| Compound | Symmetry | Theory | Result |
|---|---|---|---|
| LiSc2Be8P8 | C2/m | r2SCAN | magnetization M 0.0 Bohr magnetons per atom |
| ordered Ta0.5Nb2.5As2Se5 | I4mm | HSE06 | theoretical VBM–CBM gap 1.3 eV |